First-principles data

We ran r²SCAN on a neutral C vacancy (site 1 of 2) in Zr8C3N2 (space group C2/m) (26-atom cell, from the pure elements) and found that its defect formation energy is 2.7 eV.

We ran r²SCAN on a neutral vanadium monovacancy (v_V) in TiVO₃ (space group No. 155) (40-atom cell, from the pure elements) and found that its defect formation energy is 2.5 eV.

When a neutral Nb-on-Ti antisite (site 2 of 3) in NbTi5C6 (space group P2/m) (24-atom cell, from the pure elements) is calculated with PBEsol, the defect formation energy is 0.5 eV.

When a neutral hydrogen monovacancy (V_H) in K₂NaCrH₆ (space group No. 225) (30-atom cell, from the pure elements) is calculated with WC (remark: doubtful: it includes the strain energy of another functional's geometry), the defect formation energy is 1.1 eV.

When a neutral vanadium-on-rhodium antisite defect in V₇Rh (space group No. 229) (32-atom cell, Rh-rich) is calculated with PET-MAD-S 1.6 (machine-learned potential), the defect formation energy is 1.4 eV.

When the neutral antimony self-interstitial (Sbᵢ) in In₅Al₃As₆Sb₂ (space group No. 1) (32-atom cell, from the pure elements) is calculated with AM05 (remark: doubtful: it includes the strain energy of another functional's geometry), the defect formation energy is 3.0 eV.

When neutral oxygen in an interstitial position (Oᵢ) in Sr₅Ca₂ (space group No. 12) (28-atom cell, Ca-rich) is calculated with HSE06 (remark: doubtful: it includes the strain energy of another functional's geometry), the defect formation energy is -5.2 eV.

When a neutral B interstitial in Y8Bi3SbTe4 (space group R-3m) (32-atom cell, from the pure elements) is calculated with SOGGA11 (remark: doubtful: it includes the strain energy of another functional's geometry), the defect formation energy is 2.6 eV.

We ran r²SCAN on the neutral copper self-interstitial (Cuᵢ) in Y₅AgCu₂ (space group No. 140) (32-atom cell, from the pure elements) and found that its defect formation energy is 0.4 eV.

When a neutral tantalum-on-aluminum antisite defect (Ta_Al) in Ta₅AlSi₂ (space group No. 140) (32-atom cell, from the pure elements) is calculated with MS-PBEl (remark: doubtful: it includes the strain energy of another functional's geometry), the defect formation energy is 2.5 eV.

We ran PBEsol on a neutral Cu-on-Si antisite (next to 2 Cu, 4 Hf, 1 Si and 2 Ti) in Hf2TiCu4Si4 (space group C2/m) (33-atom cell, from the pure elements) and found that its defect formation energy is 1.1 eV.

We ran PBEsol on a neutral Cl vacancy (site 1 of 2) in LiAgPb2Cl6 (space group R3) (40-atom cell, from the pure elements) and found that its defect formation energy is 3.0 eV.